Simulation summary

We ran r2SCAN+D3(BJ) on TaNb2Se6H3 in Cm (remark: without LO-TO splitting) and found that its ω$_{max}$(Γ) is 1283 1/cm.
When WCoCu in Imm2 is calculated with HSE06 (remark: without LO-TO splitting), the ω$_{max}$(Γ) is 272 1/cm.
When NbRu2Pt in P4/mmm is calculated with PET-OMat-S (machine-learned potential) (remark: without LO-TO splitting), the ω$_{max}$(Γ) is 195 1/cm.
We ran MACE-MPA-0 (machine-learned potential) on tetragonal Ti$_5$MoCo$_4$ in P4/mmm (-1.5% (110) biaxial strain) (remark: without LO-TO splitting) and found that its ω$_{max}$(Γ) is 321 1/cm.